Calculated properties

compound; symmetry; system; theory; V/N [Å³ per atom]
Sr5Cu2O8 (strontium copper oxide); I4/mmm, no. 139; -; r²SCAN; 14.1
Ag2GaBS4; I-4, no. 82; -; r²SCAN; 18.8
Co-Pd compound Co4Pd3; R-3m, no. 166; NSP calculation; r²SCAN; 12.3
LaMnN2 (lanthanum manganese nitride); Pmmn, no. 59; -; r²SCAN; 13.4
Mg2HfO4 (magnesium hafnium oxide); P4_122, no. 91; -; r²SCAN; 11.7
Hg4Te3Se; P-43m, no. 215; -; r²SCAN+rVV10; 33.3
AgNb2Te4 (silver niobium telluride); Pm, no. 6; -; r²SCAN+rVV10; 25.9
Ag-Zn compound Ag13Zn2; C2/m, no. 12; -; r²SCAN+rVV10; 16.5